Computed values

Crystal, Case, Theory, Remark, A_iso(⁶⁷Zn) [MHz], ⁶⁷Zn hyperfine tensor eigenvalue closest to zero [MHz], Intermediate-magnitude ⁶⁷Zn A-tensor principal component [MHz], ⁶⁷Zn hyperfine coupling A_zz (largest-magnitude principal value) [MHz]
low-density a-InGaZnO4 (ρ = 5.53 g/cm³), "Zn atom (neighbours O at 1.85, 1.96, 1.99 and 2.04 Å; nearest metal In at 3.08 Å; 3.91 Å from the defect) at interstitial H (charge 0; as H on metal; nearest metals Zn at 1.7 Å, Zn at 1.7 Å, Ga at 3.0 Å, Zn at 3.3 Å and In at 3.4 Å)", HSE06 on r2SCAN geometries, a learned potential made the glass; the structure isn't a minimum in HSE06; the isotropic part lacks core polarization; this form is never the stable one in HSE06, 10.6, 8.5, 9.2, 14.1